DFT results

| Compound | Space group | Method | Atomic volume [A^3/atom] |
|---|---|---|---|
| Sr2Si3O8 | P2_1/c | r2SCAN meta-GGA | 15.2 |